Calculated properties

Crystal & Space group & Theory & Birefringence & Refractive index & experimental value \\
\hline
ilmenite NbLiO3 & - & HSE06, of the electrons alone, at long wavelengths & 0.349 & 1.975 & NbLiO3 (R3c): size of the birefringence 0.09 (single crystal, at 589 nm), refractive index 2.286 (single crystal, n0) \\
CaAlO4B & Ccc2, #37 & r²SCAN, of the electrons alone, at long wavelengths & 0.045 & 1.597 & - \\
beta-FeSO4 & - & HSE06, on the structure from r²SCAN+U, of the electrons alone, at long wavelengths & 0.011 & 1.674 & - \\
Ti4Cu3Li2Na3O12 & Cmcm, #63 & r²SCAN+U, of the electrons alone, at long wavelengths & 0.302 & 2.223 & - \\